DFT results

Bi3GaS6 (space group Cmc21), (110) surface, ending in S over Bi, S and S, from the bulk band edges
functional: r²SCAN+rVV10
electron affinity: 4.42 eV

Cu4 P10 Sn1 (space group R3m, No. 160), (01$\bar{1}$2) slab, a half layer of CuP$_{2}$ termination above Sn, from the bulk band edges
functional: DFT-HSE06
electron affinity: 4.35 eV

Gd5 La3 O12 (space group I2$_{1}$2$_{1}$2$_{1}$, No. 24), (111) slab, 2 O termination above O, from the bulk band edges
functional: DFT-HSE06
electron affinity: 1.10 eV

Ba1 Cd1 F1 Sb1 (space group P4/nmm, No. 129), (101) slab, Ba termination above CdF, from the bulk band edges
functional: DFT-HSE06
electron affinity: 1.92 eV